DFT results

Q: What does r2SCAN+rVV10 on r2SCAN geometries give for the recoil ejection of S from the surface of reconstructed, initially unterminated m-HfO₂(001) with S substituting for O (0.9 per nm²) (S recoil perpendicular to and away from the surface, outermost site, 3 S–Hf surface bonds, cell area 1.06 nm², 0 K) (remark: not checked against measurements)?
A: The energy to remove a neutral S atom to infinity without relaxation is 7.92 eV.

Q: What does r2SCAN+rVV10 on r2SCAN geometries give for the recoil ejection of Si from the surface of (2×1) Si(100) dimer surface with OH–dimer–H units, OH consistently on the same side of the row (outward kick perpendicular to the surface on the Si atom (4 Si-Si surface bonds, 3.26 Å below the top atom), 1.18 nm² supercell at 0 K) (remark: the same calculation in r2SCAN missed its lab check on differences between elements' cohesive energies)?
A: The energy to remove a neutral Si atom to infinity without relaxation is 9.18 eV.